Relaxed structures from a DFT study of the etch step *Ta + *OH + HBr(g) → *Ta-Br + H2O(g) (HBr turning OH into H2O) on amorphous Ta2O5 with 4.7 OH per nm²

They can include metastable forms, forms that only their symmetry keeps from distorting, and reference structures, such as a clean host or a free molecule. Many lattices were held, and may come from another functional. Learned potentials proposed many of the starting structures, and made any amorphous part.

A slab (1 Br, 11 H, 65 O and 24 Ta atoms), relaxed in r2SCAN+rVV10 with the first 49 atoms held:
101
Lattice="11.1278 0 0 -0.443 11.4116 0 0 0 27.5" pbc="T T F"
H 3.724 9.519 6
H 2.882 7.387 6.176
O 2.842 9.295 6.318
O 2.924 6.495 6.567
H 0.595 9.244 6.573
H 1.854 0.684 7.546
O 0.745 9.534 7.479
H 6.773 5.905 7.679
O 9.882 7.999 7.74
O 7.698 6.181 7.752
O 4.599 10.291 7.785
O 2.536 0.328 8.125
O 4.84 5.154 8.054
Ta 2.679 9.712 8.248
Ta 3.183 6.081 8.387
O 7.596 0.341 8.471
O 9.711 10.951 8.577
H 5.228 4.593 8.747
O 1.61 5.16 8.701
O 10.525 2.332 8.774
O 10.202 5.142 8.752
Ta 9.133 6.652 8.841
O 3.209 7.957 8.753
Ta 5.841 0.005 9.033
O 1.934 2.64 8.963
Ta 10.502 9.309 9.037
O 4.866 1.625 9.154
Ta 9.224 1.087 9.33
Ta 0.371 3.85 9.551
O 7.918 2.576 9.663
O 1.227 9.525 9.707
Ta 3.028 1.444 9.814
O 8.508 8.423 9.819
O 3.427 10.754 9.916
O -0.254 7.551 10.129
O 3.652 5.793 10.381
O 8.093 5.995 10.474
O 5.946 4.169 10.618
O 5.814 10.594 10.649
Ta 7.89 4.029 10.814
O 9.86 3.814 10.904
O 9.649 0.663 11.041
O 5.704 8.032 10.97
O 10.435 9.963 11.014
O 1.763 1.004 11.234
O 3.557 2.826 11.165
O 1.224 3.877 11.188
Ta 7.494 7.897 11.373
O 2.809 8.551 11.393
Ta 0.81 8.426 11.549
Ta 4.329 4.614 11.556
Ta 4.377 9.518 11.611
Ta -0.213 11.409 12.214
O 1.226 6.759 12.409
O -0.05 2.032 12.549
O 7.701 9.409 12.474
O 3.748 11.205 12.501
O 8.007 3.507 12.591
Ta 1.949 2.716 12.713
O 10.214 8.105 12.724
O 1.001 9.994 12.718
O 5.371 5.541 12.879
Ta 10.04 3.591 12.981
O 2.926 4.588 12.956
O 9.958 5.435 12.98
O 7.707 6.829 13.001
O 4.837 9.026 13.354
O 3.554 2.264 13.68
O 9.695 11.102 13.696
O 1.591 0.873 13.768
O 0.79 3.926 13.84
Ta 1.753 5.832 14.024
Ta 3.427 0.345 14.071
Ta 9.661 7.007 14.083
O 3.071 7.162 14.221
Ta 8.206 10.134 14.176
O 6.656 11.269 14.236
Ta 6.481 5.976 14.328
O 9.407 3.172 14.755
O 0.156 6.642 14.92
O 8.676 8.482 14.975
O 2.868 10.048 14.99
Ta 4.007 8.528 15.144
O 8.33 5.678 15.156
O 6.254 4.324 15.272
O 5.677 7.291 15.26
O 4.785 0.781 15.456
O 2.361 5.274 15.816
Ta 7.995 3.775 15.851
Ta 6.493 0.322 15.998
O 7.307 2.031 16.123
O 7.994 10.766 16.149
O 5.34 9.753 16.223
H 1.899 4.603 16.327
H 3.039 6.88 16.799
O 3.384 7.794 16.78
H 8.339 10.301 16.917
H 5.64 9.313 17.029
O 8.488 4.145 17.629
H 8.344 3.58 18.395
Br 6.499 0.216 18.55

A slab (1 Br, 11 H, 65 O and 24 Ta atoms), relaxed in r2SCAN+rVV10 with the first 49 atoms held:
101
Lattice="11.1278 0 0 -0.443 11.4116 0 0 0 27.5" pbc="T T F"
H 3.724 9.519 6
H 2.882 7.387 6.176
O 2.842 9.295 6.318
O 2.924 6.495 6.567
H 0.595 9.244 6.573
H 1.854 0.684 7.546
O 0.745 9.534 7.479
H 6.773 5.905 7.679
O 9.882 7.999 7.74
O 7.698 6.181 7.752
O 4.599 10.291 7.785
O 2.536 0.328 8.125
O 4.84 5.154 8.054
Ta 2.679 9.712 8.248
Ta 3.183 6.081 8.387
O 7.596 0.341 8.471
O 9.711 10.951 8.577
H 5.228 4.593 8.747
O 1.61 5.16 8.701
O 10.525 2.332 8.774
O 10.202 5.142 8.752
Ta 9.133 6.652 8.841
O 3.209 7.957 8.753
Ta 5.841 0.005 9.033
O 1.934 2.64 8.963
Ta 10.502 9.309 9.037
O 4.866 1.625 9.154
Ta 9.224 1.087 9.33
Ta 0.371 3.85 9.551
O 7.918 2.576 9.663
O 1.227 9.525 9.707
Ta 3.028 1.444 9.814
O 8.508 8.423 9.819
O 3.427 10.754 9.916
O -0.254 7.551 10.129
O 3.652 5.793 10.381
O 8.093 5.995 10.474
O 5.946 4.169 10.618
O 5.814 10.594 10.649
Ta 7.89 4.029 10.814
O 9.86 3.814 10.904
O 9.649 0.663 11.041
O 5.704 8.032 10.97
O 10.435 9.963 11.014
O 1.763 1.004 11.234
O 3.557 2.826 11.165
O 1.224 3.877 11.188
Ta 7.494 7.897 11.373
O 2.809 8.551 11.393
Ta 0.81 8.422 11.549
Ta 4.327 4.612 11.555
Ta 4.375 9.522 11.61
Ta -0.209 11.404 12.217
O 1.226 6.755 12.407
O 7.697 9.405 12.483
O 3.758 11.21 12.506
O -0.047 2.028 12.555
O 8.007 3.503 12.588
Ta 1.949 2.717 12.713
O 10.214 8.1 12.724
O 0.997 9.987 12.721
O 2.918 4.597 12.947
O 5.374 5.525 12.883
Ta 10.037 3.587 12.978
O 9.958 5.431 12.982
O 7.707 6.825 13.001
O 4.84 9.026 13.353
O 3.557 2.283 13.685
O 9.692 11.099 13.695
O 1.608 0.872 13.767
O 0.788 3.922 13.841
Ta 1.748 5.83 14.03
Ta 3.449 0.363 14.08
Ta 9.659 7.004 14.084
O 3.041 7.185 14.236
Ta 8.203 10.136 14.185
Ta 6.488 5.963 14.326
O 6.661 11.279 14.256
O 9.393 3.169 14.75
O 0.152 6.631 14.929
O 8.681 8.481 14.979
O 2.876 10.062 14.987
Ta 4.011 8.537 15.138
O 8.333 5.681 15.164
O 5.666 7.271 15.248
O 6.276 4.305 15.274
O 4.801 0.802 15.468
O 2.406 5.238 15.79
Ta 8.008 3.766 15.874
Ta 6.505 0.327 16.027
O 7.33 2.025 16.203
H 2.076 4.456 16.242
O 5.355 9.748 16.207
O 8.006 10.769 16.158
H 3.089 6.903 16.839
O 3.417 7.82 16.797
H 8.345 10.304 16.929
H 5.539 9.372 17.078
O 8.581 4.186 17.613
H 8.768 5.029 18.032
Br 6.456 0.126 18.565
